With transition-state theory on HSE06-D3(BJ)//r²SCAN+rVV10, we obtain for the reaction MoO2Cl2 → MoO2Cl2* (in which the surface's O-Si bond parts) at a full inhibitor layer of butanethiol (bound by BuSH → C4H9S* + H*; 0.7 per nm²) on dehydrated surface of amorphous SiO2 bearing strained, exposed Si centers and 1.4 free OH groups per square nanometer (surface cell area 1.45 nm², p = 10 Pa) (remark: not checked against measurements; an unconfirmed saddle; one patch of a glass that a learned potential made; the product can fall back, so it assumes a further step that takes 1 s; the slab has a lower form; with estimated vibrations) a common logarithm of the net per-site reaction rate in s⁻¹ at 250 °C, competition from other reactions ignored of 1.2, a common logarithm of the net per-site reaction rate in s⁻¹ at 400 °C, competition from other reactions ignored of -2.2 and a common logarithm of the net per-site reaction rate in s⁻¹ at 550 °C, competition from other reactions ignored of -4.3.